CuNi$_{3}$Sn$_{2}$Sb (Cm, #8)
functional: DFT-HSE06
remark: doubtful: it includes the strain energy of another functional's geometry
energy of formation: -0.17 eV/atom

Mn2Fe2Ni2Pd (Imm2)
functional: MACE-MPA-0 (machine-learned potential)
energy of formation: 0.03 eV/atom

C54 TiGe$_{2}$
functional: DFT-HSE06
remark: doubtful: it includes the strain energy of another functional's geometry
energy of formation: -0.44 eV/atom

MgHgS2 (Cm)
functional: DFT-PBEsol
energy of formation: -0.79 eV/atom

Cs$_{2}$HgF$_{6}$ (Fm$\bar{3}$m, #225)
functional: DFT-HSE06
remark: doubtful: it includes the strain energy of another functional's geometry
energy of formation: -1.69 eV/atom

BaCaRh$_{6}$Ge$_{4}$ (P6/mmm, #191)
functional: DFT-HSE06
energy of formation: -0.87 eV/atom

Mg$_{4}$ScTi$_{3}$Rh$_{4}$Pt$_{4}$ (P$\bar{4}$2m, #111)
functional: PET-OMAD-S (machine-learned potential)
energy of formation: -0.81 eV/atom

Lu$_{2}$S$_{2}$Te (Immm, #71)
functional: DFT-HSE06
energy of formation: -2.04 eV/atom

Al$_{4}$TiGeO$_{10}$ (Amm2, #38)
functional: DFT (LDA)
remark: doubtful: it includes the strain energy of another functional's geometry
energy of formation: -3.16 eV/atom

Mg$_{2}$HgZn$_{2}$Se$_{5}$ (I$\bar{4}$m2, #119)
functional: PET-MAD-S 1.6 (machine-learned potential)
energy of formation: -0.98 eV/atom

CdZn$_{2}$S$_{2}$Te (Imm2, #44)
functional: DFT (LDA)
remark: doubtful: it includes the strain energy of another functional's geometry
energy of formation: -0.61 eV/atom

Ti2TaMoC3 (P-1)
functional: DFT-PBEsol
energy of formation: -0.70 eV/atom

Mg$_{4}$ZnIn$_{5}$ (P4/mmm, #123)
functional: DFT-HSE06
remark: doubtful: it includes the strain energy of another functional's geometry
energy of formation: -0.08 eV/atom

TlHCl2 (P21/m), sheet, 1 layer
functional: r2SCAN+rVV10
energy of formation: -0.88 eV/atom

Cs₄SeSO₆ (P3m1)
functional: DFT-HSE06
energy of formation: -1.64 eV/atom

CdHg$_{2}$Se$_{3}$ (Cc, #9)
functional: PET-OMAD-S (machine-learned potential)
energy of formation: -0.32 eV/atom